Calculated properties

Calculations on rhombohedral Sn3GeTe3Se [R3m, no. 160] with PBE yield a volume of 31.5 Å³/atom.